Compound; Symmetry; System; Theory; Result
tetragonal intermetallic Pd4Al; I4/m, #87; -; MS-PBEl; density of states within about 0.2 eV of the Fermi level 0.645 states/eV per atom
tetragonal intermetallic Mn3Co4; I4/mmm, #139; -; MS1; "density of states within about 0.2 eV of the Fermi level 0.762 states/eV per atom; spin polarisation near the Fermi level 42.24 %; largest spin moment on one atom 3.250 μB"
hexagonal intermetallic Pd2Al; P63/mmc, #194; cell parameters taken from Pd2Pb; WC; density of states within about 0.2 eV of the Fermi level 0.393 states/eV per atom
hexagonal Nb2CrB6 (niobium chromium boride); P6/mmm, #191; cell parameters taken from V2CrB6; MS-PBEl; "density of states within about 0.2 eV of the Fermi level 0.259 states/eV per atom; spin polarisation near the Fermi level -5.27 %; largest spin moment on one atom 1.457 μB"